Calculated properties

| formula | space group | method | unscreened plasma frequency [eV] | root-mean-square Fermi velocity [×10⁵ m/s] | bulk resistivity × electron mean free path [×10⁻¹⁶ Ω m²] | plasma frequency along the direction where it is lowest [eV] | maximum Drude plasma frequency [eV] | figure of merit ρλ along the optimal transport axis [×10⁻¹⁶ Ω m²] |
|---|---|---|---|---|---|---|---|---|
| Sc₂Pd₈Si | Immm, no. 71 | r²SCAN | 3.78 | 5.62 | 20.3 | 3.28 | 4.38 | 15.2 |
| ScHf2Ti3N6 | C2/m | r²SCAN | 5.69 | 5.98 | 9.64 | 5.14 | 6.18 | 8.55 |
| CaCuSi₂ | Cmcm, no. 63 | r²SCAN | 4.93 | 7.90 | 17.0 | 1.87 | 6.05 | 11.5 |
| Nb₁₂SnSb₃ | Pmmm, no. 47 | r²SCAN | 2.37 | 2.28 | 23.9 | 2.20 | 2.50 | 22.6 |
| CaCuAu₄Ga₂ | R3̄m, no. 166 | r²SCAN | 6.19 | 9.01 | 12.0 | 4.04 | 7.03 | 9.52 |
| La2Pd4InSi3 | P-4m2 | r²SCAN | 4.27 | 4.93 | 14.5 | 3.06 | 4.77 | 11.5 |
| PdVS₂ | R3̄m, no. 166 | r²SCAN | 2.79 | 3.57 | 24.2 | 1.97 | 3.12 | 20.1 |
| Sc₅HfCo₆ | Cmmm, no. 65 | r²SCAN | 4.39 | 5.69 | 15.1 | 4.27 | 4.53 | 14.0 |
| Ag2Au9Ga | P4/mmm | r²SCAN | 7.02 | 10.5 | 10.8 | 6.90 | 7.08 | 10.5 |
| LaPd₂Ag | Pmmn, no. 59 | r²SCAN | 4.04 | 5.56 | 17.7 | 2.91 | 4.69 | 13.8 |
| Ti₄Cu₂Ga₅ | P2/m, no. 10 | r²SCAN | 2.47 | 2.41 | 21.3 | 1.81 | 3.25 | 12.7 |
| ordered BaPd₂In₁.₅Ga₀.₅ | P4̄m2, no. 115 | r²SCAN | 4.02 | 5.22 | 17.2 | 2.73 | 4.53 | 13.3 |